Computed values

an O vacancy in amorphous Ga-Zn oxide (Ga:Zn = 1:5) (150-atom sample no. 3) was studied in r²SCAN (remark: a learned potential made the glass; not checked against measurements), where its site-averaged energy over all O sites above the lowest-energy form found, q = +2, locally relaxed equals 1.70 eV and its standard deviation of the site-resolved energy over all O sites for q = +2, each only locally relaxed equals 0.70 eV.
Within r²SCAN, oxygen vacancy (V_O) in amorphous indium zinc oxide with In:Zn = 1:3 (153-atom model no. 1) (remark: a learned potential made the glass; not checked against measurements) is found to have a site-averaged energy over all O sites above the lowest-energy form found, q = +2, locally relaxed of 1.02 eV and a standard deviation of the site-resolved energy over all O sites for q = +2, each only locally relaxed of 0.52 eV.
Within r²SCAN, H_i defect in amorphous In-Ga-Zn oxide, cation ratio In:Ga:Zn = 2:1:2 (161-atom model no. 7) (remark: a learned potential made the glass; not checked against measurements) is found to have a mean relative energy of all O-site configurations vs. the lowest-energy structure found, charge +1 of 0.87 eV and a SD of the energy over all O sites, q = +1 of 0.39 eV.
oxygen vacancy in 1:4:1 amorphous In-Ga-Zn oxide (In:Ga:Zn cation ratio) (174-atom model no. 5) was studied in r²SCAN (remark: a learned potential made the glass; not checked against measurements), where its site-averaged energy over all O sites above the lowest-energy form found, q = +2, locally relaxed equals 1.87 eV and its standard deviation of the site-resolved energy over all O sites for q = +2, each only locally relaxed equals 0.83 eV.
Within r²SCAN, oxygen vacancy (V_O) in amorphous indium gallium oxide with In:Ga = 2:1 (180-atom model no. 6) (remark: a learned potential made the glass; not checked against measurements) is found to have a site-averaged energy over all O sites above the lowest-energy form found, q = +2, locally relaxed of 1.80 eV and a standard deviation of the site-resolved energy over all O sites for q = +2, each only locally relaxed of 0.65 eV.
Within r²SCAN, an O vacancy in amorphous In-Ga oxide (In:Ga = 1:5) (180-atom sample no. 4) (remark: a learned potential made the glass; not checked against measurements) is found to have a site-averaged energy over all O sites above the lowest-energy form found, q = +2, locally relaxed of 1.61 eV and a standard deviation of the site-resolved energy over all O sites for q = +2, each only locally relaxed of 0.83 eV.
oxygen vacancy in 10:1:1 amorphous In-Ga-Zn oxide (In:Ga:Zn cation ratio) (177-atom model no. 4) was studied in r²SCAN (remark: a learned potential made the glass; not checked against measurements), where its site-averaged energy over all O sites above the lowest-energy form found, q = +2, locally relaxed equals 1.71 eV and its standard deviation of the site-resolved energy over all O sites for q = +2, each only locally relaxed equals 0.62 eV.
Within r²SCAN, an O vacancy in amorphous In-Ga-Zn oxide (In:Ga:Zn = 2:1:3) (162-atom sample no. 1) (remark: a learned potential made the glass; not checked against measurements) is found to have a site-averaged energy over all O sites above the lowest-energy form found, q = +2, locally relaxed of 1.89 eV and a standard deviation of the site-resolved energy over all O sites for q = +2, each only locally relaxed of 0.72 eV.